Computed values

HSE06 gives SnAu₂SrSe₂S₂ in C2, #5 (remark: doubtful: it includes the strain energy of another functional's geometry) a formation energy referenced to the I222 phases of SrAu₂SnSe₄ and SrAu₂SnS₄ of -3.002 meV/atom.